| Formula | Symmetry | Method | Volume [Å³/atom] |
|---|---|---|---|
| monoclinic Au4H4Se3S | Cm, No. 8 | rVV10 | 20.7 |